First-principles data

* Ti2Te3 (titanium telluride) in R-3, point defect V(Ti)^{0} (6-fold site), 30-atom cell: r2SCAN meta-GGA density of states within about 0.4 eV of the Fermi energy 0.612 states/eV per atom
* intermetallic Ba2MgBi2(110) slab in Cmc21, 4.8 Å film: DFT (PBEsol) ionization potential (IP) 3.27 eV
* Pb8S2Te5Se in P2/m: HSE12 (remark: doubtful: it includes the strain energy of another functional's geometry) ΔE_mix vs. R-3m Pb4SSe3 and R-3m Pb4STe3 5.128 meV atom⁻¹
* HfTiSe3Te in Pm, sheet, 2 layers: r2SCAN+D3(BJ) calculated bandgap 0.00 eV
* intermetallic ScRh2Pt in P4/mmm, point defect Ag(Rh), 25% Ag: OFR2 density of states within about 0.4 eV of the Fermi energy 0.792 states/eV per atom
* intermetallic MnAl2(010) slab in Fddd, 5.9 Å film: DFT (PBEsol) vacuum work function 4.75 eV
* intermetallic TiNb2Al9 in Fmmm, point defect O(i)^{0}, 36-atom cell: r2SCAN meta-GGA density of states within about 0.4 eV of the Fermi energy 0.290 states/eV per atom
* CrRh2 in P63/mmc: r2SCAN meta-GGA density of states within about 0.2 eV of the Fermi energy 0.743 states/eV per atom
* intermetallic SrAg4Zn in P-6m2, point defect Cu(Ag) (8-fold site), 1 in 24: PET-OMat-S (machine-learned potential) substitution energy E_sub 0.24 eV
* intermetallic ScPt2In, (110)-oriented slab, about 7 Å thick, with Sn for the outermost In: HSE12s+SOC calculated bandgap 0.00 eV
* CaPtGa2 in Cmcm, (001) surface, 13.8 Å film: HSE06 hybrid DFT calculated bandgap 0.00 eV
* intermetallic WIr3 in Pm-3m, point defect Ta(W), 1 in 8: HSE06 hybrid DFT (remark: doubtful: it includes the strain energy of another functional's geometry) substitution energy E_sub -2.21 eV
* CaNi3CuB (calcium nickel copper boride) in P6/mmm, point defect Cd(Cu), 1 in 6: DFT-LDA density of states within about 0.4 eV of the Fermi energy 0.385 states/eV per atom
* intermetallic SrZn2Al2, (100)-oriented slab, about 8 Å thick (on the ordered crystal's own axes): DFT (PBEsol) calculated bandgap 0.00 eV
* In2S2Te in I41md, point defect As(S), 1 in 12: HSE06 hybrid DFT calculated maximum bandgap in the neighbourhood of the Fermi energy 1.772 eV, calculated energy separation between the highest filled and lowest empty states 0.000 eV
* Y4RuNi3 in P4/mmm, neutral Ru-on-Ni antisite (site 1 of 2), 32-atom cell: HISS density of states within about 0.4 eV of the Fermi energy 0.435 states/eV per atom
* Cu2SnCl6 (copper tin chloride), point defect Au(Cu) in a sheet, 1 in 8: r2SCAN meta-GGA calculated maximum bandgap in the neighbourhood of the Fermi energy 1.774 eV, calculated energy separation between the highest filled and lowest empty states 1.022 eV
* CoPdSb2 (cobalt palladium antimonide) in P-3m1: r2SCAN meta-GGA atomic volume 18.4 Å3/atom
* CdAlMo8Ge2C4 in Imm2: PET-MAD-S 1.6 (machine-learned potential) atomic volume 13.7 Å3/atom
* intermetallic RuSn2 in I4/mcm: HSEsol+SOC density of states within about 0.4 eV of the Fermi energy 0.459 states/eV per atom
* NiSnSb (nickel tin antimonide) in Pmn21: r2SCAN meta-GGA density of states within about 0.4 eV of the Fermi energy 0.341 states/eV per atom
* Zr2TiPdNi3P4 in Pm: HSE06 hybrid DFT density of states within about 0.4 eV of the Fermi energy 0.203 states/eV per atom
* Mg2Nb2O7 (magnesium niobium oxide) in C2/m, (110)-oriented surface, 5.2 Å film: r2SCAN meta-GGA ionization potential (IP) 7.56 eV
* Ba2SiSSe3 in P21/m, neutral Ba vacancy (11-fold site), 28-atom cell: r2SCAN meta-GGA mean outward relaxation of the nearest neighbours around the defect 0.050 Å, maximum atomic displacement in the host lattice 0.380 Å
* Zr2Ti3VC6 (zirconium titanium vanadium carbide) in P4/mmm, point defect Hf(Zr), 1 in 8: DFT (PBEsol) substitution energy E_sub -0.30 eV
* Ba2AuGa3Ge4 (barium gold gallium germanide) in P-4m2, point defect V(Ga)^{0} (4-fold site), 30-atom cell: r2SCAN meta-GGA mean outward relaxation of the nearest neighbours around the defect 0.121 Å, maximum atomic displacement in the host lattice 0.174 Å
* L21 Fe2MnSi, point defect W(Fe), 1 in 16: PBEsol+DMFT largest local d moment surviving at long times in the paramagnet 2.656 Bohr magnetons, highest instantaneous on-site magnetic moment of the d electrons 3.005 Bohr magnetons
* Sr4RuGaO8 (strontium ruthenium gallium oxide) in Cmmm, point defect Na(Sr) (site 2 of 2), 12.5% Na: BEEF-vdW (remark: not the ground state) calculated maximum bandgap in the neighbourhood of the Fermi energy 0.991 eV, calculated energy separation between the highest filled and lowest empty states 0.000 eV
* CsKPdH4 in I-4m2: DFT (PBEsol) lowest optical phonon frequency at Γ (imaginary shown as negative) 43.65 cm-1
* Fe10Si (iron silicide) in C2/m, (100)-oriented surface, 9.9 Å film: r2SCAN meta-GGA net spin moment 2.47 Bohr magnetons per atom
* TiAlCu3 in R3m: MACE-MPA-0 (machine-learned potential) VRH shear modulus G 28.13 GPa, polycrystalline Young's modulus (Hill) 78.37 GPa, maximum zone-centre phonon frequency ω_max of the modelled cell 282.2 cm-1, polycrystalline Poisson's ratio ν (Hill average) 0.393, longitudinal sound velocity vl (polycrystalline) 4.959 km/s, transverse sound velocity vt of the polycrystalline aggregate 2.084 km/s
* intermetallic CoGaSn in F-43m, point defect Pb(Ga), 1 in 8: revTPSS density of states within about 0.4 eV of the Fermi energy 0.705 states/eV per atom